[HSE] TlDySe2 (R-3m), Se vacancy (remark: further charges may be stable; 4f levels left out): transition level above valence band (+2/+1) = 0.63 eV, transition level below conduction band (+2/+1) = 1.07 eV, transition level above valence band (+1/0) = 0.88 eV, transition level below conduction band (+1/0) = 0.82 eV
[HSE] Ba2SrSeO6 (Fm-3m), interstitial Ba (remark: further charges may be stable): transition level above valence band (+2/0) = 2.30 eV, transition level below conduction band (+2/0) = 2.26 eV